Calculated properties

1. orthorhombic Cu₂Li₃Ni₇ in Pmm2: hybrid DFT (HSE06) (remark: doubtful: it includes the strain energy of another functional's geometry) ΔH_mix relative to Ni₇Cu₅ (Pmm2) and Ni₇Li₅ (Pmm2) -17.66 meV/atom